Computed values

Ca2Ir3Ga [R-3m] | r²SCAN | average QTAIM charge of Ca: 1.35 e | average QTAIM charge of Ir: -1.01 e | average QTAIM charge of Ga: 0.34 e
intermetallic ScAg8Al4 [I4/mmm] | r²SCAN | magnitude of e²qQ/h at the Al site: 2.92 MHz | highest Al NQR frequency: 0.852 MHz
Rb2WSCl5 [I4mm] | HSE06 | calculated minimum direct band gap: 2.06 eV
Cu3Ag [C2/m] | r²SCAN | nearest-neighbour Cu–Cu distance: 2.48 Å | shortest Cu–Ag distance: 2.61 Å
ScGeF7 [P21/m] | r²SCAN | energy separation ΔE to the next valence band: 0.05 eV
intermetallic CoPd9Cu2 [P4/mmm] | r²SCAN | mean atomic volume: 14 Å^3/atom
Sc3Rh4Ga2 [P-3m1] | r²SCAN | Im ε_inter at ħω = 3 eV: 16 | Im ε_inter at ħω = 5 eV: 11
Fr3MoF8 [I-42m] | r2SCAN+U | Mo magnetic moment: 0.61 μB
NaPuMoO4(SO4) [I-4] | r²SCAN | valence band effective density of states N_v at 300 K: 1.8e+21 per cm³ | valence-band separation E_v1 − E_v2 within the VBM spin channel: 0.18 eV | energy distance to the opposite-spin VBM: 2.89 eV
YNi3P2 (yttrium nickel phosphide) [C2/m] | r²SCAN | mean imaginary part of the interband dielectric function from 800 to 2500 nm: 33
Cs2SnSe2S [C2/m] | r2SCAN+rVV10 | energy separation ΔE to the next valence band: 0.00 eV
CsLuNiSe3 (cesium lutetium nickel selenide) [P21/m] | r2SCAN+rVV10 | shortest Ni–Se distance: 2.35 Å | shortest Lu–Se distance: 2.75 Å | shortest Cs–Se distance: 3.56 Å
Zr5TaN6 (zirconium tantalum nitride) [C2/m] | r²SCAN | zz component of the Ta electric-field-gradient tensor in its principal axis system: 1.21 ×10²¹ V/m² | asymmetry parameter of the electric field gradient at Ta: 0.20 | magnitude of e²qQ/h at the Ta site: 93.0 MHz | highest Ta NQR frequency: 19.8 MHz
Rb2PbCr2O8 (rubidium lead chromium oxide) [R-3m] | r2SCAN shifted to the HSE06 gap | photon energy hν at the 1 per micron onset of direct absorption: 3.86 eV | calculated blueshift of the absorption onset from the bandgap: 0.23 eV | photon energy hν at the 10 per micron onset of direct absorption: 3.89 eV | linear absorption coefficient (direct transitions, 589 nm): 0.00 per μm | η_max of an ideal 0.5 μm thick solar cell (direct transitions only): 0.1 %
intermetallic AuBi2 [Fm-3m] | r2SCAN+rVV10 | enthalpy of formation: 0.0 eV/atom
intermetallic Ca3PtZn3 [C2/m] | r²SCAN | average QTAIM charge of Ca: 1.34 e | average QTAIM charge of Pt: -1.69 e | average QTAIM charge of Zn: -0.78 e
Fe2(PO4)3 [R-3c] | r2SCAN+U | average QTAIM charge of Fe: 2.10 e | average QTAIM charge of P: 3.91 e | average QTAIM charge of O: -1.33 e
CaLa2Sn [P4/mmm] | r²SCAN | g(E_F): 1.01 per eV per atom
CdPdO3 (cadmium palladium oxide) [R-3] | r²SCAN | average electron effective mass: 1.70 m0
Ni2Pd9Ag [P4/mmm] | r²SCAN | saturation magnetisation μ_0M_s: 0.31 T | electron spin polarisation at ε_F: -45 %
La4PdSi3 (lanthanum palladium silicide) [Pmm2] | r²SCAN | g(E_F): 0.62 per eV per atom
Ce2S3F [Ibam] | r²SCAN | g(E_F): 1.65 per eV per atom
KLi2SbS4 [I-42m] | r²SCAN | zz component of the S electric-field-gradient tensor in its principal axis system: 19.4 ×10²¹ V/m² | asymmetry parameter of the electric field gradient at S: 0.14 | magnitude of e²qQ/h at the S site: 32.6 MHz | highest S NQR frequency: 16.4 MHz
Zr4Zn2S (zirconium zinc sulfide) [C2/m] | r²SCAN | zz component of the Zn electric-field-gradient tensor in its principal axis system: -1.85 ×10²¹ V/m² | asymmetry parameter of the electric field gradient at Zn: 0.76 | magnitude of e²qQ/h at the Zn site: 5.44 MHz | highest Zn NQR frequency: 1.50 MHz | zz component of the S electric-field-gradient tensor in its principal axis system: 0.51 ×10²¹ V/m² | asymmetry parameter of the electric field gradient at S: 0.78
TlAg2AuF8 [P-1] | HSE06 | calculated minimum direct band gap: 2.35 eV | calculated band gap in the presence of spin-orbit coupling: 2.30 eV | calculated minimum vertical band gap in the presence of SOC: 2.30 eV
Ba4FeRuO8 (barium iron ruthenium oxide) [Cmmm] | HSE06 | calculated E_gap: 2.2 eV
CuGa2GeO6 [P1] | r²SCAN | net magnetic moment μ: 0.1 Bohr magnetons per atom
Tm2GeAt2 [P-3m1] | r2SCAN+rVV10 | shortest Tm–Ge distance: 2.84 Å | shortest Tm–At distance: 3.20 Å
CaLa2Pt [R3m] | r²SCAN | net magnetic moment μ: 0.0 Bohr magnetons per atom
intermetallic MoPt9Cu2 [P4/mmm] | r²SCAN (remark: metallic, and in good metals electrons carry most of the heat) | B/G ratio: 2.85 | compressional wave velocity: 4.50 km s⁻¹ | transverse wave speed c_T: 2.20 km s⁻¹ | average speed of sound: 2.47 km s⁻¹ | characteristic Debye temperature Θ: 300 K | minimal lattice thermal conductivity (k_min): 0.83 W m⁻¹ K⁻¹
CuC5N2H5I [P-1] | r2SCAN+rVV10 | density-of-states mass m_d* for holes: 4.2 m0 | valence band effective density of states N_v at 300 K: 2.1e+20 per cm³ | energy separation ΔE to the next valence band: 0.16 eV
Na2Co5Mo4O16Cl4 [P-1] | r2SCAN+U | conduction-band effective mass along the [110] axis: 2.7 m0 | conduction-band effective mass along the [1−10] axis: 5.1 m0